Calculated properties

BaPtP in P2₁3, +1.5% uniaxial strain parallel to [111] / vdW-DF-C09 / D(E) averaged from about 0.4 eV below to about 0.4 eV above E_F: 0.400 states/eV per atom
As₂AlB₃N₆ in P3m1, at a pressure of 6 GPa / PBE+D3(BJ) / D(E) averaged from about 0.4 eV below to about 0.4 eV above E_F: 0.176 states/eV per atom
Zr₁₀AlSi₆Sn in P-31m / AM05 / D(E) averaged from about 0.4 eV below to about 0.4 eV above E_F: 0.617 states/eV per atom
Mo4AlS8 in F-43m, -1.5% biaxial strain in the (001) plane / LDA (remark: doubtful: the average over energy may be far from the value at the Fermi level itself, and can even change the other way) / D(E) averaged from about 0.4 eV below to about 0.4 eV above E_F: 0.367 states/eV per atom